polar orthorhombic (Pca21) HfO₂ with Sc on 9.38% of the cation sites and V on 9.38% of the cation sites, zero external stress, one Hf₂₆Sc₃V₃O₆₄ SQS supercell, one domain, index 1 for the long axis and 3 for the polar axis, pointing along P relative to fluorite
functional: hybrid DFT (HSE06)
remark: not checked against measurements; functionals disagree widely
piezoelectric constant e33: -0.70 C/m²

surface-fluorinated monoclinic HfO₂(1̄11) (F coverage: 18.3 atoms/nm²), reaction Hf(C2H5)2* + F* + Zn(C2H5)2(g) → Hf(C2H5)3* + ZnF(C2H5)(g) at a top Hf atom (originally bonded to 6 F; already out on the surface, 6.3 Å from its lattice site), reconstructed surface, 1.31 nm² cell
functional: HSE06-D3(BJ)//r2SCAN+rVV10
remark: not checked against measurements; the surface has many rebuilt forms, and lower ones may exist; the surface is metastable, as it has a lower form
reaction energy of ligand uptake: 1.25 eV

RhH(CO)₄* → Rh(CO)₄* + H* on Rh(111) precovered with 9.9 H/nm², supercell area of 1.01 nm²
functional: r2SCAN+rVV10//rev-vdW-DF2
remark: the same calculation in rev-vdW-DF2 missed its lab check on clean surfaces' barriers; the slab's lower magnetic state isn't used
energy of the activated complex relative to the reactant in the gas phase: -3.96 eV

monoclinic ZrO2 (P21/c), interstitial Ta
functional: hybrid DFT (HSE06)
nearest-neighbour distance d_NN of Ta (neighbour: O), charge 0: 2.05 Å

GaN, Mn(Ga)-Be(Ga) associate, charge -1, spin 2, about Cs symmetry, nucleus: Ga with 4 N at 1.93 to 1.97 Å, 3.13 Å from the atom with the most spin, mean of 2 alike
functional: DD-PBE0 on HSE06 geometries
remark: the isotropic part lacks core polarization
isotropic hyperfine parameter a(⁶⁹Ga): 16.7 MHz
Ga-69 dipolar hyperfine constant A_dip (A∥ = A_iso + 2A_dip): 1.05 MHz

Pt (Fm3̄m), Pt-site Nb impurity at the 60° dislocation (b = 1/2⟨110⟩), b = 1/2⟨110⟩, line direction ⟨110⟩, slip plane (111), defect spacing of 8.3 Å along the line
functional: DFT (PBEsol)
Nb nearest-neighbour distance at the dislocation core: 2.68 Å
q_Löwdin(Nb) at the dislocation core: 0.26 e
lowest-energy site to core center distance: 4.8 Å
excess Voronoi volume of its most stable site in the clean dislocation core: 2.7 %

gas-phase dissociative electron attachment e⁻ + GaCl2(hmds) → GaCl(hmds)⁻ + Cl, hmds: bis(trimethylsilyl)amido
functional: B2GP-PLYP-D3(BJ)//ωB97X-D3(BJ)
remark: not checked against measurements
thermodynamic threshold energy at 0 K: 1.73 eV

thermal ALD of MoSi2 on Mo/Si-terminated tetragonal MoSi2(110) from Mo((CH3)3CN)2(N(CH3)2)2, then Si2H6, doses: 10 Pa for 2 s then 100 Pa for 10 s, with 5 s purges
functional: a mean-field microkinetic model on r2SCAN+rVV10//rev-vdW-DF2 (worse than guessing on published processes)
remark: this model missed its lab check; growth from the precursor alone may be false; the model has no sink for the precursor's carbon, so any that stays limits growth; saturation is unsure, as dense layers rebuild the surface; no growth of MoSi2, with solid Si3N4 favoured; that may be false, as this functional puts deposition too far uphill
net number of Mo atoms deposited per unit area per cycle at 400 °C: 0.00 atoms/nm²
net number of Si atoms deposited per unit area per cycle at 400 °C: 0.00 atoms/nm²

polar orthorhombic (Pca21) ZrO₂ with Al on 6.25% of the cation sites and H on 3.12% of the anion sites, 0 GPa, Zr₃₀Al₂O₆₂H₂ quasirandom supercell, single configuration
functional: r2SCAN+rVV10
density (ρ): 5.874 g/cc
effective infrared-active mode frequency: 309 1/cm

amorphous In-Zn oxide (In:Zn = 1:3), O atom (bonded to 2 In and 2 Zn; 3.65 Å from the defect) at an O vacancy with one H 3.7 Å away (charge -1; as H on metal; the missing O was bonded to 4 Zn; the metals nearest to the vacant site are Zn at 1.3 Å, Zn at 1.7 Å, Zn at 1.7 Å, Zn at 2.8 Å and In at 3.3 Å)
functional: DFT (r2SCAN)
remark: not checked against measurements; a learned potential made the glass; it may ionize in a larger cell; metals trap two of the electrons, and in HSE06 such forms are almost never as stable as charge +1; includes a lasting rearrangement of the glass; without the cell's charged background, about 0.2 eV higher per unit of positive charge; with the core hole its sign may differ
ΔE_B(O 1s, initial state) with respect to the pristine-film O average: -0.19 eV
initial-state O 1s core-level binding energy shift relative to the same atom in the defect-free structure: 0.02 eV

the transition state of the gas-phase ligand exchange RuH2(O)F2 + SiH4 → RuH3(O)F + SiH3F, singlet path
functional: ωB97X-D3(BJ)
imaginary frequency ν‡ (absolute value): 248 1/cm
additional inter-reactant Ru–Si bond distance: 2.89 Å
Mayer bond order of the additional Ru–Si bond between the two reactants: 0.21
net Hirshfeld charge on the first reactant moiety: -0.04 e

bare m-HfO₂(1̄11) surface, C atom (bonded to N and 3 C; one of 2 alike) of intact adsorbed SiH2(NHtBu)2, 0.76 nm⁻² coverage
functional: r2SCAN on r2SCAN+rVV10 geometries
remark: at best metastable, as a reacted form is lower
Bader effective charge of carbon in the ground state: 0.39 e
Bader charge on C in the core-hole state, including the charge of the hole: -0.71 e
adsorbate's uptake of Bader electrons in response to core ionisation (overstates the charge transfer): 0.15
highest minus lowest initial-state C 1s core-level shift (CLS) among like atoms: 0.09 eV

Ni(CH3N(CH3)CH2C(CH3)O)(dmap) adsorbed on Al-terminated NiAl(100), dmap: 1-dimethylamino-2-propoxide
functional: r2SCAN+rVV10//rev-vdW-DF2
remark: the same calculation in rev-vdW-DF2 missed its lab check; close to its periodic image, so may depend on the cell's size
formation energy referenced to solid Ni and gas-phase CH₄, H₂O, NH₃ and H₂: 5.51 eV

amorphous Ga-Zn-O with Ga:Zn = 1:5, Zn atom (neighbours O at 1.90, 1.92 and 1.92 Å; nearest metal Zn at 3.12 Å; 2.57 Å from the defect) at an O vacancy (charge +2; the missing O was bonded to 1 Ga and 3 Zn; nearest metals Zn at 2.0 Å, Zn at 2.4 Å, Zn at 2.6 Å, Ga at 2.6 Å and Zn at 3.0 Å)
functional: HSE06 ΔSCF on r2SCAN geometries
remark: not checked against measurements; a learned potential made the glass; without the cell's charged background, about 0.2 eV higher per unit of positive charge
Zn 2p core-level shift (CLS) from the mean Zn binding energy in the pristine film: 0.80 eV

lone N₂ molecule on free-standing 2D h-BN with an 16-atom vacancy of four rings in a pyrene arrangement, the pore rim of 10 atoms each carrying one H, in its physisorption well on the upper side, the relaxed defect's two sides differing and one being called the upper
functional: HSE06-D3(BJ) on r2SCAN+rVV10 geometries
calculated Γ-point band gap (122-atom sheet supercell): 5.10 eV

Rh(CH₂CHCH₂) on Al/Rh-terminated RhAl(110) with 3.0 preadsorbed I atoms/nm², supercell area of 1.01 nm²
functional: rev-vdW-DF2
adsorbate net charge from Bader charge analysis: -0.97 e
work function shift upon adsorption: -0.35 eV
highest harmonic vibrational frequency of the adsorbate: 3095 1/cm

In₂O₃:Hf (Ia-3, [Hf] = 4.8×10²⁰ cm⁻³, 1.56% of In sites), ordered array of neutral impurities, 6 nearest-neighbor O, pure host's r2SCAN lattice, local symmetry 2, spin-orbit coupling neglected
functional: TASK on r2SCAN geometries
remark: the same calculation in HSE06 missed its lab check; another form is close in energy, and other methods may prefer it
rigid-band blue shift of the absorption edge of the undoped host at the same electron density: 0.768 eV
m*_opt (undoped host, rigid bands, same electron concentration): 0.345 m_e
unscreened Drude plasma frequency of the pure host with equivalent rigid-band electron doping: 1.38 eV

GaP, Si(Ga)-N(P) associate, charge -1, Cs symmetry, local vibrational mode: the 3rd highest of 8, in a phonon gap
functional: DFT (r2SCAN)
fraction of the mode's kinetic energy localized on the defect's Si atom: 0.15
mode kinetic energy fraction on the top contributor of 3 nearby P atoms: 0.10
normalized kinetic energy distribution (KED) weight of the P atom contributing 2nd most to the mode out of 3 nearby: 0.07
fraction of the mode's kinetic energy on a nearby P atom (3rd largest contribution among 3 such atoms): 0.06
fraction of the mode's kinetic energy localized on the defect's N atom: 0.06
fraction of the mode's kinetic energy on a Ga atom 2.48 Å from the defect's Si atom: 0.04

β-CSi, B(Si)-Al(Si) associate, 3C polytype, charge -1, spin 1/2, about Cs symmetry, nucleus: C with 3 Si at 1.85 to 1.86 Å and 1 Al at 1.96 Å, 3.28 Å from the atom with the most spin, mean of 2 alike
functional: PBEsol on HSE06 geometries
isotropic HFCC for ¹³C: 3.40 MHz
dipolar ¹³C hyperfine coupling constant T (A∥ = a_iso + 2T): 3.59 MHz
net unpaired spin inside the atomic Voronoi polyhedron: 0.032 electrons

gaseous Mo(SiCl3)Br3
functional: PBE0-D3(BJ)//ωB97X-D3(BJ)
remark: the singlet is spin-contaminated, so the true gap may be twice this
singlet–triplet energy difference (singlet minus triplet): 33.9 kJ mol⁻¹

a single Nb adatom at a close-packed step of Ir(100)
functional: transition-state theory on r2SCAN+rVV10
remark: this method missed its lab check on barriers; the prefactor is assumed, and may be tenfold off
single-path rate of adatom descent at the step via atomic exchange at 25 °C: 1.1e-09 s⁻¹
single-path rate of adatom descent at the step via atomic exchange at 100 °C: 2.2e-05 s⁻¹
single-path rate of adatom descent at the step via atomic exchange at 250 °C: 1.7 s⁻¹
single-path rate of adatom descent at the step via atomic exchange at 400 °C: 910 s⁻¹

NF₃ on fluorinated cubic bixbyite In₂O₃(111) with F_br at 3.4 nm⁻², adsorbed as the whole molecule, 0.56 per square nanometre
functional: r2SCAN+rVV10
remark: not checked against measurements; at best metastable, as a reacted form is lower in r2SCAN+rVV10
E_slab+ads − E_slab − E_ads,free: -0.44 eV

amorphous Ga-Zn-O with Ga:Zn = 2:1, Ga atom (bonded to 4 O; 3.53 Å from the defect) at interstitial H (charge +1; as a hydroxyl; nearest metals Ga at 2.3 Å, Zn at 2.4 Å, Ga at 2.5 Å, Ga at 2.5 Å and Zn at 2.6 Å)
functional: DFT (r2SCAN)
remark: not checked against measurements; a learned potential made the glass; without the cell's charged background, about 0.2 eV higher per unit of positive charge; with the core hole its sign may differ
ΔE_B(Ga 1s, initial state) with respect to the pristine-film Ga average: 0.13 eV
initial-state Ga 1s core-level binding energy shift relative to the same atom in the defect-free structure: 0.05 eV

a-InGaZnO (In:Ga:Zn = 1:4:1), Ga atom (bonded to 5 O; to 6 O without the defect; 2.35 Å from the defect) at an O vacancy holding one H (charge +1; as H on metal; the missing O was bonded to 3 Ga; nearest metals Ga at 1.7 Å, Ga at 1.9 Å, Ga at 2.4 Å, Ga at 3.6 Å and Ga at 3.8 Å)
functional: LAK on r2SCAN geometries
remark: such values missed their lab check; a learned potential made the glass
C_Q(⁷¹Ga): 14.3 MHz

nitrogen-decorated oxygen vacancy close to the a-Al₂O₃/bixbyite-In₂O₃(001) interface, 1.2 Å from interface 1 on the amorphous Al₂O₃ side
functional: hybrid DFT (HSE06)
remark: one site in one model; shallow levels aren't counted; the passivant doesn't stay bonded at the defect; includes a wider rearrangement of the stack; a more oxidized form may be more stable
equilibrium charge state (E_F at the VBM of bixbyite-phase In₂O₃): 5 e

am-Ga₂O₃, O atom (bonded to 3 Ga; 2.96 Å from the defect) at an O vacancy (charge 0; the missing O was bonded to 3 Ga; nearest metals Ga at 1.4 Å, Ga at 1.8 Å, Ga at 2.2 Å, Ga at 2.8 Å and Ga at 3.0 Å)
functional: LAK on r2SCAN geometries
remark: such values missed their lab check; a learned potential made the glass
nuclear quadrupole coupling constant C_Q of ¹⁷O: 4.95 MHz

otherwise clean α phase of the c(4×4) reconstruction of GaAs(001), reaction C2H5* + H* → C2H6(g) (recombinative desorption) at the two atoms of one dimer (Ga-C2H5 and As-H), central member of a block of dimers, supercell area 1.28 nm²
functional: RPBE//r2SCAN+rVV10
remark: not checked against measurements; the surface rearranged as it relaxed
energy of reaction to the separated products: -0.76 eV
reaction energy, final state = products on the surface before desorption: -0.61 eV
desorption energy of the gaseous product: -0.15 eV

otherwise clean InSb(110) surface, reaction Cl* + H* → HCl(g) (recombinative desorption) at two top atoms that face each other across a trough (In-Cl and Sb-H), 1.80 nm² supercell
functional: transition-state theory on ωB97M-V//r2SCAN+rVV10
remark: r2SCAN+rVV10 missed its lab check on barriers; the products lie above the transition state
log k (base 10, s⁻¹), 300 °C: 6.9
log k (base 10, s⁻¹), 400 °C: 7.7
log k (base 10, s⁻¹), 500 °C: 8.3

the reaction Si3H8* → SiH3SiH2* + SiH3* on Si-terminated CoSi2(111) precovered with 3.4 (EtCp) per nm², 1.49 nm² cell
functional: rev-vdW-DF2
remark: this method missed its lab check on clean surfaces' barriers; the layer has a lower arrangement that the search missed; only an estimate, as no saddle converged; the clean surface's cell may differ in width; it binds differently on the clean surface
transition-state energy relative to that on the clean surface, both referenced to the gas phase: 2.41 eV

intermediate complex in the ligand exchange WO₂Cl₂ + AlH(CH₃)₂ → WH(O)₂Cl + Al(CH₃)₂Cl in the gas phase, 2S+1 = 1, both reactant-side and product-side bonds present
functional: ωB97M-V//ωB97X-D3(BJ)
remark: not checked against measurements
relative enthalpy ΔH at 298 K (isolated reactants taken as zero): -105.2 kJ mol⁻¹

C interstitial near the SiO₂/4H-SiC(11̄00) interface, 1.0 Å inward from interface 1 in amorphous SiO₂, bonded to 1 C + 1 O at q = +2 and to 1 O at q = -2
functional: hybrid DFT (HSE06)
remark: one site in one model
spin-only total magnetic moment of the supercell, charge state +2: 0.00 Bohr magnetons
shortest bond length of the C atom, to O, charge state +2: 1.131 Å
intrinsic atomic orbital (IAO) partial charge of C in charge state +2: 0.55 e

regular Si-O bond near the interface of monoclinic HfO₂(001) on amorphous SiO₂, 0.6 Å into the amorphous SiO2 from interface 1, total charge 0, reaction: Si-O + a free H atom → Si• + H-O
functional: LC-ωPBE
remark: one path at one site in one model; the bonds that change differ from those named; not checked against measurements
reaction energy (negative = exothermic): 0.41 eV